Calculated properties

| crystal | space group | system | functional | remark | vertical PL energy, conduction band electron captured by the defect at q = +1 [eV] | vertical excitation energy from the defect level to the CBM, initial charge state 0 [eV] | photon energy of vertical emission on hole capture at charge 0, if radiative [eV] | vertical photoionization energy for hole emission from charge state +1 [eV] |
|---|---|---|---|---|---|---|---|---|
| HfO2 | Pca21 | vacancy of O, on the O site with 4 Hf neighbours at a mean 2.18 Å, net spin 1 μB at charge +1 and 0 μB at charge 0, in a metastable form at charge +1 | HISS | such values missed their lab check | 1.36 | 3.56 | 3.41 | 5.61 |